First-principles data

Crystal & Space group & Case & Method & Remark & Result \\
\hline
LaMoN$_{3}$ & Ama2, orthorhombic & - & DFT-HSE06 & - & theoretical band gap 1.9 eV \\
Al$_{3}$AsP$_{2}$ & C222, orthorhombic & - & GFN1-xTB (tight binding) & - & lowest optical phonon frequency at Γ (imaginary shown as negative) 84.28 cm^-1 \\
AuNiSn$_{4}$ & P4/mmm, tetragonal & - & DFT-PBEsol & - & D(E) averaged from about 0.4 eV below to about 0.4 eV above E$_{F}$ 0.471 states/eV per atom; Γ-point frequency of the computational cell's topmost phonon branch 162.5 cm^-1 \\
MgPdTiZr & Cmm2, orthorhombic & - & DFT-r2SCAN & - & atomic volume 19 Å³/atom \\
Br$_{4}$KPdRb & Pmmm, orthorhombic & pressure: 3 GPa & r2SCANh & - & theoretical direct band gap 2.157 eV \\
Ba$_{4}$BrHN$_{2}$ & R-3m, rhombohedral & biaxial ε$_{∥}$ = +0.75%, (0001) plane & DFT-r2SCAN & - & atomic volume 27 Å³/atom \\
BaIr & R-3m, rhombohedral & - & DFT (LDA) & - & D(E) averaged from about 0.2 eV below to about 0.2 eV above E$_{F}$ 1.422 states/eV per atom; Fermi velocity averaged over the Fermi surface 2.552 10⁵ m/s; polarization-averaged intraband plasma energy 3.071 eV; Drude plasma frequency for light polarized in the basal plane 3.417 eV; (ρλ)_avg over directions 18.03 10⁻¹⁶ Ω m²; ρ$_{0λ}$ within the basal plane 13.43 10⁻¹⁶ Ω m² \\
PtSeSn & Pca2$_{1}$, orthorhombic & - & DFT-r2SCAN & without LO-TO splitting & maximum zone-center phonon frequency (no LO-TO splitting) 215 cm^-1 \\